Computed values

Within DD-r2SCAN, N on C's site next to interstitial H in 4H-SiC (space group P63mc) (on the quasi-cubic site of C, net spin 1 μB at charge +1 and 0 μB at charge 0) (remark: one charge is never the lowest (negative U); such values missed their lab check) is found to have an emission bandwidth at 0 K for electron capture by a center of charge +1 of 0.59 eV.

A Ta interstitial defect in m-HfO$_{2}$ (net spin 1 μB at charge +2 and 0 μB at charge +1) was studied in HISS (remark: such values missed their lab check), where its emission bandwidth at 0 K for electron capture by a center of charge +2 equals 0.44 eV.

Within DFT-r2SCAN, a Be interstitial defect in Si-I (net spin 1 μB at charge +1 and 0 μB at charge 0, in a metastable form at charge 0) (remark: such values missed their lab check) is found to have an emission bandwidth at 0 K for electron capture by a center of charge +1 of 0.06 eV and a 0 K emission peak width (FWHM) for capture of a VBM hole by the 0 charge state of 0.08 eV.

N-site Sb in beta-Si$_{3}$N$_{4}$ (on the N site with 3 Si neighbours at a mean 1.74 Å, net spin 1 μB at charge -3 and 0 μB at charge -4) was studied in DFT-HSE06 (remark: it has rearranged away from the named sites; one charge is never the lowest (negative U); an unsure charge correction; such values missed their lab check), where its 0 K emission peak width (FWHM) for capture of a VBM hole by the -4 charge state equals 0.46 eV.

Na on Ga's site in wurtzite GaN (space group P63mc) (net spin 1 μB at charge -1 and 0 μB at charge -2) was studied in DFT-HSE06 (remark: such values missed their lab check), where its emission bandwidth at 0 K for electron capture by a center of charge -1 equals 0.42 eV and its 0 K emission peak width (FWHM) for capture of a VBM hole by the -2 charge state equals 0.33 eV.

Within DFT-HSE06, Se on O's site in alpha-quartz SiO2 (space group P3221) (net spin 1 μB at charge +1 and 0 μB at charge 0) (remark: such values missed their lab check) is found to have an emission bandwidth at 0 K for electron capture by a center of charge +1 of 0.63 eV and a 0 K emission peak width (FWHM) for capture of a VBM hole by the 0 charge state of 0.62 eV.

A C interstitial defect in wurtzite AlN (net spin 1 μB at charge +1 and 2 μB at charge 0) was studied in DD-r2SCAN (remark: the spin is unsure; such values missed their lab check), where its emission bandwidth at 0 K for electron capture by a center of charge +1 equals 0.59 eV and its 0 K emission peak width (FWHM) for capture of a VBM hole by the 0 charge state equals 0.67 eV.

As on O's site in beta-Ga2O3 (space group C2/m) (on the O site with 3 Ga neighbours at a mean 1.91 Å, net spin 1 μB at charge 0 and 0 μB at charge -1) was studied in DFT-HSE06 (remark: one charge is never the lowest (negative U); the host also self-traps holes; such values missed their lab check), where its 0 K emission peak width (FWHM) for capture of a VBM hole by the -1 charge state equals 0.46 eV.

Zr-site Hg in monoclinic ZrO$_{2}$ (space group P2$_{1}$/c) (net spin 1 μB at charge -1 and 0 μB at charge -2) was studied in DFT-HSE06 (remark: one charge is never the lowest (negative U); the host also self-traps holes; such values missed their lab check), where its 0 K emission peak width (FWHM) for capture of a VBM hole by the -2 charge state equals 0.41 eV.